Computed values

interfacial Ta in the Mo(110)/Si₃N₄(0001) coincidence interface (beta polymorph of Si₃N₄), most stable site, one solute atom per 1.05 nm², matched at 15:2 surface cells, rotated by 19.5°, Si3N4 strained by 3.6% and 1.5% by r²SCAN (remark: an idealized interface, with no sites tried inside the Si3N4) => smallest Ta-N spacing around the Ta solute 2.12 angstrom, smallest Ta-Si spacing around the Ta solute 2.62 angstrom, smallest Ta-Mo spacing around the Ta solute 2.72 angstrom, Q_Bader(Ta solute) 1.27 e, Hirshfeld magnetic moment on the Ta solute atom 0.00 μB, Voronoi volume of the Ta solute 14.2 Å³
Ta at the coincidence-site interface joining Mo(110) to TiN(001), most stable site, one solute atom per 0.84 nm², matched at 12:10 surface cells, rotated by 26.2°, TiN strained by -1.9% and -4.1% by r²SCAN (remark: an idealized interface, with no sites tried inside the TiN) => smallest Ta-N spacing around the Ta solute 2.22 angstrom, smallest Ta-Mo spacing around the Ta solute 2.60 angstrom, smallest Ta-Ti spacing around the Ta solute 2.84 angstrom, Q_Bader(Ta solute) 0.68 e, Voronoi volume of the Ta solute 17.1 Å³